{"compound": "AsTe glass (atomic ratio As:Te = 31:69)", "method": "r2SCAN+rVV10", "remark": "a learned potential made the glass", "density [g/cm³]": 5.526, "Young's modulus [GPa]": 20.7, "mean coordination": 2.43, "mean bond length [Å]": 2.709, "formation energy [eV/atom]": 0.122}
{"compound": "Hf–Ta–Zr–Si–O glass (8.6 at.% Hf, 8.6 at.% Ta, 7.7 at.% Zr, 7 at.% Si and 68.1 at.% O)", "method": "r2SCAN+rVV10", "remark": "a learned potential made the glass", "density [g/cm³]": 6.551, "Young's modulus [GPa]": 112, "mean coordination of the cations": 5.68, "mean bond length [Å]": 2.007, "formation energy [eV/atom]": -3.33}